1. InGaZnO₄ (amorphous, quench rate = 270 K/ps), In atom (neighbours O at 2.04, 2.08, 2.15, 2.19 and 2.28 Å; nearest metal Ga at 2.93 Å; 3.85 Å from the defect) at interstitial H (charge 0; as H on metal; nearest metals Zn at 1.8 Å, Ga at 2.3 Å, Zn at 2.4 Å, Ga at 2.5 Å and Ga at 3.3 Å): LAK on r²SCAN geometries (remark: a learned potential made the glass; the structure isn't a minimum in HSE06; the isotropic part lacks core polarization; this form is never the stable one in HSE06) isotropic ¹¹⁵In hyperfine coupling 21.9 MHz, principal ¹¹⁵In hyperfine value (smallest in size) 20.7 MHz, principal ¹¹⁵In hyperfine value (middle in size) 21.2 MHz, principal ¹¹⁵In hyperfine value (largest in size) 23.6 MHz
2. low quartz (silica), Ge-Al pair (GeSi–AlSi), q = -1, point group C1: RPBE at r²SCAN's lattice mean distance from Al to 4 O neighbours (for the defect's Al) 1.748 Å
3. amorphous HfO2 with 6.7 OH per nm², surface Hf atom (bonded to 6 O, and to N of the adsorbate; 3.0 Å below the adsorbate-free surface's top heavy atom) beside reacted Hf(NMe2)4 (turned into C8H25HfN4 (with H from the slab, on Hf and O)), coverage 0.84 per nm²: HSE06 ΔSCF on r²SCAN+rVV10 geometries (remark: its lab check passed, but had no case like this; one small patch, and a learned potential made the glass; other products may be lower; less sure for a transition metal in a compound) core-level Hf 4f7/2 binding-energy shift (relative to the substrate's own line) 0.53 eV